When RuBi7Sb24S48 (Cm, #8) is calculated with r²SCAN+rVV10, the calculated band gap is 0.54 eV.
We ran hybrid DFT (HSE06) on lithium zirconium nitride (LiZr2N3) (Immm, #71) and found that its calculated least direct gap is 1.71 eV and its calculated band gap with spin-orbit coupling is 1.58 eV.
We ran DFT (r2SCAN) on intermetallic Y2AuSn (Amm2, #38) and found that its formation energy is -0.91 eV per atom.
We ran HSE06+TS (on r²SCAN+D4's structures) on silver bismuth oxide (AgBiO2) (P21/m, #11) (scheme: MBD-FI, parts: layers) and found that its exfoliation energy in HSE06+TS is 28.4 meV/Å².
When the intermetallic Mg2IrCu3 (20-25) surface (R-3m, #166) is calculated with DFT (PBEsol), the surface energy is 1.68 J/m².
When the L12 AuCu3 (111) surface is calculated with RPBE, the adsorption energy of S by RPBE is -0.935 eV.
We ran r²SCAN+rVV10 on CrTiN2 (R-3m) and found that its calculated band gap is 0.00 eV.
We ran DFT (r2SCAN) on the Ga2Cs2Sb2O7 (0001) surface (P-3m1, #164) and found that its surface energy is 0.14 J/m².
When copper magnesium oxide (CuMg3O4) (I4/mcm, #140) is calculated with DFT (r2SCAN), the calculated band gap is 0.27 eV.
When a (110)-oriented surface of barium thorium oxide (BaThO3) (Pm-3m, #221) is calculated with DFT (r2SCAN), the ionization potential is 4.36 eV.
We ran DFT (r2SCAN) on holmium magnesium germanide (Ho2MgGe2) (P4/mbm, #127) and found that its volume is 21.8 Å³ per atom.
When niobium silicide (Nb2Si) (I4/mcm, #140) is calculated with DFT (PBEsol), the mean surface energy of the equilibrium shape is 2.661 J/m², the flatness of the equilibrium shape is 1.1, the elongation of the equilibrium shape is 1, the sphericity of the equilibrium shape is 0.97 and the formation energy of a 5 nm particle is -0.299 eV per atom.
We ran DFT (r2SCAN) on HgCsHF6 (Cm, #8) and found that its shear modulus is 8 GPa and its Young's modulus is 20 GPa.
We ran r²SCAN+rVV10 on AgMnBr4 (P21/c) and found that its volume is 26.6 Å³ per atom.
When barium aluminum oxide (Ba3Al2O6) (I4/mmm, #139) is calculated with DFT (r2SCAN), the formation energy is -3.01 eV per atom. When Ba3Al2O6 (Pa-3) is measured, the formation enthalpy is -3508.3 kJ/mol (298 K).
We ran hybrid DFT (HSE06) on MgSr2TeO6 (C2/m, #12) and found that its calculated least direct gap is 4.58 eV.